DFT results

Compound & Functional & Remark & E − E_rocksalt [meV per atom] \\
\hline
delta′-NbN & PBEsol & doubtful: it includes the strain energy of another functional's geometry & -13.28 \\